Calculated properties

r2SCAN meta-GGA predicts that Ba3Ge15Si8 (R3c, #161) has an E_form of -0.1 eV per atom. r2SCAN+rVV10 predicts that Ti3Fe2BeGe3 (Pmmn) has an E_form of -0.5 eV per atom. r2SCAN meta-GGA predicts that YTi3(BO3)4 (R32) has an E_form of -3.0 eV per atom. r2SCAN meta-GGA gives Sc3In3Sn4 (Cmmm, #65) an E_form of -0.4 eV per atom. r2SCAN+rVV10 gives Na3Mg2(CN2)2(N3)3 (C2/m, #12) an E_form of -0.4 eV per atom. r2SCAN meta-GGA predicts that Li2LuAuCl6 (P-1) has an E_form of -1.9 eV per atom. r2SCAN meta-GGA gives YPd2Al3 (P6/mmm, #191) an E_form of -0.9 eV per atom. r2SCAN meta-GGA gives Sc2PtIn (Fm-3m, #225) an E_form of -0.8 eV per atom. r2SCAN meta-GGA predicts that PbSiO3 (R-3) has an E_form of -2.4 eV per atom. Experimentally, PbSiO3 (phase not stated) has a formation enthalpy of -1145.7 kJ/mol (298 K). DFT (PBE) gives BeAlB (F-43m, #216) an E_form of -0.1 eV per atom. r2SCAN meta-GGA gives ordered Cs0.75Rb0.25AlCl4 (Pm, #6) an E_form of -2.1 eV per atom. DFT (PBE) predicts that YIr3B2 (P6/mmm, #191) has an E_form of -0.7 eV per atom. r2SCAN+rVV10 gives Tl2MgSnTe4 (I-42m, #121) an E_form of -0.5 eV per atom. DFT (PBE) predicts that PbF2 (P-62c, #190) has an E_form of -2.3 eV per atom. Experimentally, PbF2 (orthorhombic, Pnma) has a formation enthalpy of -664 kJ/mol. r2SCAN meta-GGA gives Rb3HgClF4 (P4/mmm, #123) an E_form of -2.3 eV per atom. r2SCAN meta-GGA gives VO(AsO4) (P1, #1) an E_form of -1.9 eV per atom. r2SCAN meta-GGA predicts that Cs2KScF6 (Fm-3m, #225) has an E_form of -3.6 eV per atom. DFT (PBE) gives A15 Nb3Sb an E_form of -0.3 eV per atom. r2SCAN+U gives Li2SnV3O8 (Cc, #9) an E_form of -2.4 eV per atom. DFT (PBE) predicts that delafossite AgFeO2 (R-3m, #166) has an E_form of -0.8 eV per atom. r2SCAN meta-GGA predicts that Lu3Pt3AlSi2 (P-62m, #189) has an E_form of -1.2 eV per atom. r2SCAN meta-GGA predicts that pyrite-type MnS2 has an E_form of -0.7 eV per atom. Measurements on MnS2 (Pa-3) find a formation enthalpy of -225.71 kJ/mol (298 K). r2SCAN+D4 predicts that Ag2S (I41/amd) has an E_form of -0.1 eV per atom. Experiment gives Ag2S (α, orthorhombic, P21/c) a formation enthalpy of -32.6 kJ/mol (298 K). r2SCAN meta-GGA gives Cs2AgMgF6 (P4/mmm, #123) an E_form of -2.8 eV per atom. r2SCAN+rVV10 predicts that PbAlF7 (Cmme) has an E_form of -2.9 eV per atom. HSEsol gives ordered Rb0.5Li0.5AlSe2 (P21/m, #11) an E_form of -1.2 eV per atom. r2SCAN meta-GGA predicts that LiSc2Si2 (P4/mbm, #127) has an E_form of -0.6 eV per atom. DFT (PBEsol) predicts that Ag3Sb (Pm-3n, #223) has an E_form of 0.1 eV per atom. Experimentally, Ag3Sb (phase not stated) has a formation enthalpy of -23 kJ/mol (298 K). r2SCAN+rVV10 gives RbTl4Cl5 (P21) an E_form of -1.4 eV per atom. r2SCAN meta-GGA gives TbAuGe (P63mc, #186) an E_form of -0.9 eV per atom. r2SCAN meta-GGA gives CsK4CuO3 (P4/mmm, #123) (spin polarization neglected) an E_form of -1.2 eV per atom. r2SCAN+rVV10 predicts that Zn2SnS4 (I-42m, #121) has an E_form of -0.7 eV per atom.